Computed values

## ordered In$_{0.5}$Ga$_{0.5}$Sb (P3m1, no. 156)
DFT (PBEsol) results
cell volume per atom: 31.4 A^3/atom